Computed values

## Co3 Si1 (I-4, tetragonal), (310) slab
r2SCAN results
E_vac − E_F: 4.5 eV

## Zn2OSe (P4/nmm)
r2SCAN+rVV10 results
ρ: 5.16 g/cm³
energy relative to competing phases: 312 meV/atom
cohesive energy of the solid: 3.16 eV atom⁻¹

## ScZrN (R3m)
r2SCAN results
volume: 16 Å³ per atom

## B2 Co1 Mn1 W2 (Pmn2_1, orthorhombic)
r2SCAN results
altermagnetic (AM) stabilisation energy ΔE = min(E_non-AM) − min(E_AM): -31.5 meV per magnetic atom

## Ca1 Ge1 Mn1 O5 (C2/c, monoclinic)
r2SCAN results
altermagnetic (AM) stabilisation energy ΔE = min(E_non-AM) − min(E_AM): -4.0 meV per magnetic atom

## C2 Cr1 Mg1 O6 (C2/m, monoclinic)
HSE06+D3 results
formation energy from the elements: -1.9 eV atom⁻¹

## Al2V2O7 (C2/c)
HSE06 results
formation energy from the elements: -2.8 eV atom⁻¹

## Ca5 Mn8 O24 Sr3 (Pmc2_1, orthorhombic)
r2SCAN+U results
B_0: 191 GPa

## Co2 Th1 (P4_332, cubic)
r2SCAN results
volume: 18 Å³ per atom

## Br7 Mo1 Tc1 (R-3m, rhombohedral)
r2SCAN+rVV10 results
theoretical band gap E_g: 0.8 eV

## Mg1 Ru5 (Pbcm, orthorhombic)
r2SCAN results
ρ: 10.18 g/cm³
energy relative to competing phases: 77 meV/atom
cohesive energy of the solid: 5.49 eV atom⁻¹
total density of states (TDOS) at E_F: 0.77 per eV per atom

## Ba1 O5 Sn2 (R-3m, rhombohedral)
r2SCAN results
volume: 14 Å³ per atom

## Ga1 In1 N2 (Pna2_1, orthorhombic)
r2SCAN results
B_0: 166 GPa

## Na2 O13 W4 (P-1, triclinic)
r2SCAN results
ρ: 6.08 g/cm³
energy relative to competing phases: 46 meV/atom
cohesive energy of the solid: 6.01 eV atom⁻¹

## Tc1 W4 (R-3m, rhombohedral), (11-20) slab
r2SCAN results
E_vac − E_F: 4.8 eV

## F8 Mn2 Na8 O3 Zn1 (P3m1, trigonal)
r2SCAN+U results
modulus of rigidity (G): 28 GPa
Young modulus: 74 GPa